First-principles data

Formula & Symmetry & Case & Theory & Remark & Result & measured \\
\hline
TlNbTeO$_{6}$ & Ima2, no. 46 & - & DFT (r2SCAN) & - & V/N 15.3 Å^3/atom & - \\
Si$_{17}$O$_{6}$N$_{14}$ & P2$_{1}$, no. 4 & compare: mixture & DFT-PBEsol & - & GGA-PBEsol atomic volume 12.62 Å^3/atom; E$_{f}$ (PBEsol) -1.490 eV atom⁻¹ & - \\
Zn3BeAl8O16 & I-42d & - & DFT (r2SCAN) & - & ρ 4.41 g/cm3; decomposition energy (negative if stable) 23 meV atom⁻¹; cohesive energy 5.89 eV atom⁻¹ & - \\
Ba$_{2}$Ag$_{2}$NiO$_{2}$Se$_{2}$ & I4/mmm, no. 139 & (105) slab & the study of adsorption in HSE06+D4 (starting from r²SCAN's structures) & - & ΔE$_{ads}$(CO) at the HSE06-D4 level -1.46 eV & - \\
Ti2Au3C & P63/mmc & - & DFT (r2SCAN) & - & V/N 15.2 Å^3/atom & - \\
Ga$_{2}$V$_{4}$O$_{9}$ & P-3c1, no. 165 & (10-14) slab & DFT (r2SCAN) & - & surface energy 1.45 J m-2 & - \\
Ag$_{3}$AlO$_{4}$ & P-43n, no. 218 & - & DFT (r2SCAN) & the magnetic order is undecided & net magnetization 0.25 μB per atom & - \\
NaCa6O6(O2) & P4/nmm & - & r²SCAN+U & - & average surface energy γ$_{avg}$ of the Wulff particle 0.37 J m-2; largest {hkl} Wulff area fraction 61 %; flatness of the equilibrium crystal shape 3.17; degree of elongation of the equilibrium particle shape 1; Wadell sphericity of the Wulff polyhedron 0.69; formation energy at a particle size of 5 nm -2.745 eV atom⁻¹ & - \\
RbAlGeO4 & Pna21 & - & hybrid DFT (HSE06) & - & computed minimum direct band gap 5.62 eV; computed band gap with SOC 5.62 eV & - \\
Sc4SbAs3 & Pm-3m & - & r²SCAN+rVV10 & - & ΔH$_{f}$ -1.44 eV atom⁻¹ & - \\
CoNi5Ge3 & P63/mcm & (10-12) surface & DFT (r2SCAN) & - & vacuum work function 4.62 eV & - \\
barium aluminum oxide (BaAl$_{2}$O$_{4}$) & P6$_{3}$22, no. 182 & - & hybrid DFT (HSE06) & - & computed minimum direct band gap 5.81 eV & BaAl2O4 (P63): band gap = 5.8 eV (approximate) \\